Calculated properties

According to r2SCAN, BaCuAg2In [I4mm, no. 107] has a density of electronic states g(E) within roughly 0.4 eV on either side of the Fermi level of 0.479 states/eV per atom. According to PBEsol, Rh2CuNiAl2 [Fmm2, no. 42] has a density of electronic states g(E) within roughly 0.4 eV on either side of the Fermi level of 0.663 states/eV per atom and a mixing energy relative to RhCuAl and RhNiAl in the Fmmm structure of 19.15 meV/atom. According to rev-vdW-DF2, 4H-Ag (remark: doubtful: the k-mesh, or the interpolation on it, may be too coarse) has a density of electronic states g(E) within roughly 0.4 eV on either side of the Fermi level of 0.276 states/eV per atom. According to MS-B86bl, a molybdenum-for-vanadium substitution in Ca2VIr3 [P63/mmc, no. 194] (1-in-6 replacement) has a density of electronic states g(E) within roughly 0.4 eV on either side of the Fermi level of 0.711 states/eV per atom. At the HSE06+D3(BJ) level, a phosphorus-for-sulfur substitution in 2H-TaS2 [P63/mmc, no. 194] (1-in-16 replacement) (remark: doubtful: the cells may differ in a second way, such as a distortion that only some of them made, so their differences needn't come from the stated change) shows a density of electronic states g(E) within roughly 0.4 eV on either side of the Fermi level of 0.475 states/eV per atom. At the HSE06 level, Sc9NbGe6 [P-6, no. 174] (dopants close together) (remark: doubtful: the average over energy may be far from the value at the Fermi level itself, and can even change the other way) shows a density of electronic states g(E) within roughly 0.4 eV on either side of the Fermi level of 0.422 states/eV per atom. According to optB88-vdW, Nb4Co3Ni3Al2 [Pm, no. 6] has a density of electronic states g(E) within roughly 0.4 eV on either side of the Fermi level of 1.208 states/eV per atom. At the optB88-vdW level, a copper-for-iron substitution in orthorhombic FeB4 (1-in-8 replacement) shows a density of electronic states g(E) within roughly 0.4 eV on either side of the Fermi level of 0.343 states/eV per atom. At the HSE06 level, Y4InSe3 [I4/mmm, no. 139] shows a density of electronic states g(E) within roughly 0.4 eV on either side of the Fermi level of 0.242 states/eV per atom, a GH of 42.60 GPa, an E_VRH of 106.4 GPa, an elastic constant C11 of 172.7 GPa, an elastic constant C12 of 19.49 GPa and an elastic constant C13 of 20.13 GPa. At the r2SCAN level, a gold-for-hafnium substitution (6-fold site) in Hf3Ge2 [P4/mbm, no. 127] (1-in-18 replacement) shows a density of electronic states g(E) within roughly 0.4 eV on either side of the Fermi level of 0.536 states/eV per atom. According to LDA, Na substituting for Ba in cubic perovskite BaMoO3 [Pm-3m] (25% Na) has a density of electronic states g(E) within roughly 0.4 eV on either side of the Fermi level of 0.323 states/eV per atom. At the PBEsol level, a lutetium-for-strontium substitution in Sr2Cu3O5 [Cmmm, no. 65] (1-in-8 replacement) shows a density of electronic states g(E) within roughly 0.4 eV on either side of the Fermi level of 0.256 states/eV per atom. At the BEEF-vdW level, WC-type MoN shows a density of electronic states g(E) within roughly 0.4 eV on either side of the Fermi level of 0.577 states/eV per atom. At the MS1 level, As substituting for Sb in Sr4SbP2 [I-42d] (1 in 4) shows a density of electronic states g(E) within roughly 0.4 eV on either side of the Fermi level of 0.760 states/eV per atom. At the PBEsol level, a neutral vanadium vacancy (site 3 of 4) in Ta3V8Au [P3m1, no. 156] (36 atoms/cell) shows a density of electronic states g(E) within roughly 0.4 eV on either side of the Fermi level of 1.085 states/eV per atom. According to r2SCAN+rVV10, a selenium-for-tellurium substitution (site 2 of 6) in BiSb2GaTe6 [P1, no. 1] (1-in-18 replacement) (remark: doubtful: the cells may differ in a second way, such as a distortion that only some of them made, so their differences needn't come from the stated change) has a density of electronic states g(E) within roughly 0.4 eV on either side of the Fermi level of 0.065 states/eV per atom.